Computed values

## Sr2SeTe (space group P4/nmm)
DFT (LDA) results
calculated E_g (direct): 1.587 eV

## Cu2CdSnSeTe3 (space group Cm)
HISS results
calculated E_g (direct): 1.092 eV

## GaSiCN (space group P3m1)
DFT-HSE06 results
calculated E_g (direct): 4.173 eV

## ordered In0.25Al0.75As (space group P-43m), +1.6% [001] uniaxial strain
DD-r2SCANH results
calculated E_g (direct): 2.249 eV